Calculated properties

Task: estimate the DFT (PBE) result for Rh2P [Pnma] (remark: doubtful: it includes the strain energy of another functional's geometry).
Answer: energy of formation -0.57 eV/atom

Q: What does PET-MAD-S 1.6 (machine-learned potential) give for Hg3SSe2 [Imm2]?
A: The energy of formation is -0.25 eV/atom.

Task: estimate the vdW-DF-C09 result for Ag₂InMg [Fm3̄m, cubic] (keeping the MgAg₂Cd lattice).
Answer: computed band gap 0.00 eV

Q: What does rigid-ion Morse (force field) give for GeO₈SiSn₂ [Immm, orthorhombic] (under biaxial strain of +1% in the (001) plane)?
A: The energy relative to the unstrained cell is 4.222 meV/atom and the mean in-plane stress, positive in tension is 6.390 GPa.

Task: estimate the PET-OMat-S (machine-learned potential) result for ScAl [Fd-3m].
Answer: volume 19.6 Å³/atom

Q: What does r2SCAN meta-GGA give for ordered Cd₀.₃₇₅Zn₀.₆₂₅ [Pmm2, orthorhombic]?
A: The density of states within about 0.2 eV of the Fermi level is 0.236 states/eV per atom.

Task: estimate the r²SCAN+rVV10 result for Sn2HfSiO8 [P2] (remark: doubtful).
Answer: hole mass (harmonic mean over directions) 2.342 m_e

Task: estimate the DFT (PBE) result for alpha-Ti [P63/mmc].
Answer: density of states within about 0.2 eV of the Fermi level 1.093 states/eV per atom and mean Fermi velocity 2.711 10⁵ m/s

In the lab, Sc2O3 (Ia-3) shows a band gap of 5.7 eV.
Q: What does DFT (PBE) give for scandium oxide [P4̄2₁c, tetragonal]?
A: The computed smallest direct gap is 4.178 eV.

Task: estimate the DFT (PBEsol) result for manganese telluride [Cmc2₁, orthorhombic] (-0.75% [010] uniaxial strain) (remark: doubtful).
Answer: mean electron mass 1.07 m_e

Task: estimate the DFT (PBE) result for a two-dimensional (2D) nanosheet of Se₂SnTe₂Ti (remark: doubtful).
Answer: work function 4.96 eV

Q: What does DFT (PBEsol) give for Al₆BaHfNi₄ [P6/mmm, hexagonal] (-1% [11̄00] uniaxial strain)?
A: The mean transverse strain is 0.338 %.

Task: estimate the DFT (PBEsol) result for W2MoSi6 [C2/m] (remark: without LO-TO splitting).
Answer: top optical phonon 445 cm-1

Task: estimate the GFN1-xTB (tight binding) result for ordered W₀.₅Mo₀.₅S₂ [P6̄m2, hexagonal] (remark: doubtful: it relaxed to a cell whose proportions differ from the given one's by over 8%).
Answer: mean electron mass 0.85 m_e

Task: estimate the PET-OMat-S (machine-learned potential) result for CdCoS₂Sb₂ [Pm, monoclinic] (under biaxial strain of -1% in the (001) plane).
Answer: energy relative to the unstrained cell 1.802 meV/atom and mean in-plane stress, positive in tension -1.425 GPa

Q: What does DFT (PBE) give for cerium oxytelluride [I4/mmm, tetragonal]?
A: The energy of formation is -2.85 eV/atom.